Compound & Space group & System & Theory & Remark & Result \\
\hline
Zr$_4$ZnO$_2$ & P2$_1$/m & neutral $\mathrm{Zn_{i}}$ defect, periodic cell with 28 atoms & r²SCAN+D3(BJ)-ATM & - & density of states within about 0.4 eV of the Fermi energy 0.490 states/eV per atom \\
Cr$_3$B$_2$ & P4/mbm & (101) slab, 6.3 Å thick film & SevenNet-l3i5 (machine-learned potential) & - & surface energy 4.35 J/m^2 \\
Pt$_2$Cu$_3$ & P4$_2$/m & - & PBEsol & - & density of states within about 0.2 eV of the Fermi energy 0.574 states/eV per atom; Voigt–Reuss–Hill shear modulus 63.67 GPa; E$_{Hill}$ 173.7 GPa; C$_{11}$ 277.5 GPa; C$_{12}$ 167.1 GPa; C$_{13}$ 185.7 GPa \\
MgAuBiTe3 & P21/m & (010) surface, 8.8 Å film & PBEsol & - & avg. NN distance r$_{NN}$ 2.768 Å; height difference between the highest and lowest nuclei in the film 7.647 Å; minimum atomic pair distance r$_{min}$ 2.604 Å \\
Ba$_2$SnBiO$_6$ & Fm-3m & $\mathrm{Zr_{Sn}}$ defect, sublattice concentration 1/4 & PBEsol & - & density of states within about 0.4 eV of the Fermi energy 0.145 states/eV per atom \\
La$_3$YO$_6$ & Cm & - & r2SCAN & doubtful & harmonic average of the effective mass of holes over crystal directions 2.207 m0 \\
Y$_6$Rh$_5$Ga & Immm & (001) slab, 21.7 Å thick film & HISS & - & density of states within about 0.2 eV of the Fermi energy 0.476 states/eV per atom \\
Cr3Ru & P4/mmm & (110) surface, 6.0 Å film & r2SCAN & doubtful & electron work function 4.69 eV \\
Rh$_4$Pt$_5$Zn & P4/mmm & (101) slab, 5.4 Å thick film & r2SCAN & doubtful: it includes the strain energy of another functional's geometry & surface energy 2.01 J/m^2 \\
HfTa$_3$SiGe & C2 & - & r²SCAN-L & doubtful: it includes the strain energy of another functional's geometry & mixing energy relative to HfTa$_3$Si$_2$ and HfTa$_3$Ge$_2$ in the Fmm2 structure 6.444 meV per atom \\
Ba$_2$ZnReO$_6$ & Fm-3m & $\mathrm{Pb_{Ba}}$ defect, sublattice concentration 1/8 & HSE06 & - & theoretical max. energy gap near E$_F$ 1.745 eV; theoretical energy separation between the highest filled and lowest empty states 0.758 eV; total spin moment m$_s$ of the cell 4 μ_B; maximum local spin moment 0.779 μ_B \\
HfTaB$_4$ & P6/mmm & - & r2SCAN & - & a-axis lattice constant 3.114 Å; c-axis lattice parameter 6.763 Å; ρ$_{calc}$ 11.78 g/cc; avg. NN distance r$_{NN}$ 2.021 Å; minimum atomic pair distance r$_{min}$ 1.798 Å \\
delafossite CuInO$_2$ & R-3m & $\mathrm{S_{O}}$ defect, with 12.5% sulfur & PBEsol+D3(BJ) & - & theoretical max. energy gap near E$_F$ 0.499 eV; theoretical energy separation between the highest filled and lowest empty states 0.499 eV \\
PuNi$_2$Si$_2$ & I4/mmm & neutral $\mathrm{V_{Ni}}$ defect, periodic cell with 40 atoms & PBEsol & - & average outward displacement of the defect's nearest neighbors -0.181 Å; displacement d$_{max}$ of the most displaced host atom 0.183 Å \\
La$_4$Ni$_3$O$_8$ & I4/mmm & $\mathrm{Ti_{Ni}}$ defect (site 1 of 2), sublattice concentration 1/6 & PBEsol+DMFT & - & long-time d-shell moment in the paramagnet (maximum over sites) 0.936 μ_B; max. instantaneous d moment 1.208 μ_B \\
La$_4$InTe$_3$ & I4/mmm & $\mathrm{Zn_{In}}$ defect, sublattice concentration 1/4 & r2SCAN & - & a-axis lattice constant 6.503 Å; c-axis lattice parameter 13.03 Å; avg. dopant–NN distance (6 neighbors) 3.185 Å; relative change in volume per atom -0.829 % \\